formula & symmetry & theory & largest shear thickness coupling k2 [%] & largest clamped film e31f [C/m²] & largest harvesting figure [GPa] \\
\hline
monoclinic TeSe2 & C2 & r2SCAN+rVV10 and r2SCAN & 38.3 & 1.35 & 9.3 \\
BaSrAgBi & F-43m & r2SCAN+rVV10 and r2SCAN & 0.0 & 0.06 & 0.01 \\
zinc-blende AlP & F-43m & DFT-r2SCAN & 0.0 & 0.00 & 0 \\
rhombohedral BiZn2SbO6 & R3 & DFT-r2SCAN & 6.3 & 0.98 & 1.9 \\